{"formula": "the gas-phase dissociative electron attachment e⁻ + PtMe2(cod) → PtMe(cod)⁻ (rearranged) + CH3", "case": "cod: 1,5-cyclooctadiene", "xc": "r2SCAN-D4//ωB97X-D3(BJ)", "remark": "not checked against measurements", "thermodynamic threshold energy at 0 K [eV]": 1.77}
{"formula": "gas-phase dissociative ionization e⁻ + LaCl2(OMe) → LaCl(OMe) + Cl⁺ + 2 e⁻", "xc": "ωB97M-V//ωB97X-D3(BJ)", "remark": "not checked against measurements", "thermodynamic threshold energy at 0 K [eV]": 18.39}
{"formula": "WO⁺ formation from gas-phase WOI (e⁻ + WOI → WO⁺ + I + 2e⁻)", "xc": "CCSD(T)//ωB97X-D3(BJ)", "remark": "not checked against measurements; some of this molecule's thresholds have a large triples correction", "thermodynamic threshold energy at 0 K [eV]": 10.92}
{"formula": "gas-phase ion-pair formation e⁻ + tmeda → CH2NMe2⁺ + CH2NMe2⁻ + e⁻", "case": "parent molecule: tetramethylethylenediamine", "xc": "CCSD(T)//ωB97X-D3(BJ)", "remark": "not checked against measurements", "thermodynamic threshold energy at 0 K [eV]": 8.74}
{"formula": "gas-phase dissociative electron attachment e⁻ + GeH3(OSiMe3) → GeH2(OSiMe3) + H⁻", "xc": "ωB97M-V//ωB97X-D3(BJ)", "remark": "not checked against measurements", "thermodynamic threshold energy at 0 K [eV]": 2.73}
{"formula": "electron-induced cleavage of a free MnCl(CO)4 molecule into neutral MnCl(CO)3, the CO⁺ fragment ion and 2 outgoing electrons", "xc": "ωB97M-V//ωB97X-D3(BJ)", "remark": "not checked against measurements", "thermodynamic threshold energy at 0 K [eV]": 15.09}
{"formula": "gas-phase dissociative ionization e⁻ + SiMe(NMe2)2 → Si(NMe2)2 + CH3⁺ + 2 e⁻", "xc": "ωB97M-V//ωB97X-D3(BJ)", "remark": "not checked against measurements", "thermodynamic threshold energy at 0 K [eV]": 11.38}
{"formula": "the gas-phase ion-pair formation e⁻ + SnH(NMe2) → SnH⁺ + NMe2⁻ + e⁻", "xc": "r2SCAN-D4//ωB97X-D3(BJ)", "remark": "not checked against measurements", "thermodynamic threshold energy at 0 K [eV]": 9.62}